{"compound": "GaNiCo2", "space_group": "P4/mmm, no. 123", "system": "on the lattice of Pt2NiGa", "method": "WC", "magnetic moment [μB per atom]": 0.8}